Calculations on TiMg6O8 (Fm-3m) with SevenNet-0 (machine-learned potential) yield a bulk modulus of 128 GPa.
With PET-OMat-S (machine-learned potential), we obtain for ErMnIr4 (F-43m) (remark: not the ground state) a bulk modulus of 188 GPa.
With MACE-MPA-0 (machine-learned potential), we obtain for Zr2NaPTe2 (R-3m) a bulk modulus of 54 GPa.
With MACE-MPA-0 (machine-learned potential), we obtain for AuZnBa2 (P3m1) a bulk modulus of 14 GPa.
With PET-OMat-S (machine-learned potential), we obtain for BaSb2Bi (C2/m) a bulk modulus of 27 GPa.
With DFT (PBEsol), we obtain for HfPtZn4 (P6/mmm) a bulk modulus of 145 GPa.
With PET-OMat-S (machine-learned potential), we obtain for GeVAsO6 (P312) (remark: doubtful: the cell is unstable against strain in DFT) a bulk modulus of 104 GPa.
Calculations on InHgPSe (R3m) with PET-MAD-S 1.6 (machine-learned potential) yield a bulk modulus of 57 GPa.